Simulation summary

- O2 on the Mo(110) surface with 1/4 monolayer of preadsorbed oxygen: r2SCAN (our DFT code) activation barrier for dissociation of O2 0.00 eV, dissociative chemisorption energy ΔE_diss of O2 -7.78 eV, φ of the starting surface before O2 is added 4.80 eV
- O2 on Pt(111) precovered with 1/2 ML O under +2% strain: r2SCAN (VASP, free layers: 2, k points: 12, layers: 4) activation barrier for dissociation of O2 1.44 eV, dissociative chemisorption energy ΔE_diss of O2 -0.22 eV, φ of the starting surface before O2 is added 5.98 eV
- O2 on bare Rh_ML/Ir(111): BEEF-vdW (VASP) activation barrier for dissociation of O2 0.00 eV, dissociative chemisorption energy ΔE_diss of O2 -3.47 eV, φ of the starting surface before O2 is added 5.21 eV